Computed values

amorphous HfO2 bearing 6.7 fluorine atoms per square nanometer, C atom (bonded to 2 O and C) of intact adsorbed acetic acid, θ = 0.84 nm⁻² by r²SCAN ΔSCF on r²SCAN+rVV10 geometries (remark: not checked against measurements; one small patch, and a learned potential made the glass; the surface is metastable, as it has a lower form; at best metastable, as a reacted form is lower; a bond of the surface opens) → initial-state part of the C 1s shift (relative to C bonded to 2 O and C in gaseous AcOH) 2.00 eV
TiN(111) covered by 2/3 ML O + 1/3 ML OH, both on the N sites that continue the bulk lattice, C atom (in C12H35HfN4; bonded to 3 H and C; one of 4 alike) of reacted Hf(NEtMe)4 (turned into C12H35HfN4 (with H3 from the slab, on O)), θ = 0.62 nm⁻² by r²SCAN ΔSCF on r²SCAN+rVV10 geometries (remark: not checked against measurements; an idealized termination; other products may be lower) → initial-state part of the C 1s shift (relative to C bonded to 3 H and C in gaseous Hf(NEtMe)4, after adding the adsorbate-free surface's work function) 1.17 eV